alpha-quartz SiO2, carbon replacing oxygen, charge -1, spin 1/2, about C1 symmetry, nucleus: O with 2 Si at 1.61 to 1.66 Å, 2.77 Å from the atom with the most spin by HSE06 -> ¹⁷O A_iso -3.12 MHz, b(¹⁷O) in A∥ = a + 2b -2.77 MHz, ¹⁷O quadrupolar coupling constant C_Q -4.80 MHz, EFG asymmetry parameter η 0.22, Voronoi spin population of the atom 0.015 electrons, spin-up minus spin-down p occupation in the atom's PAW sphere 0.011 electrons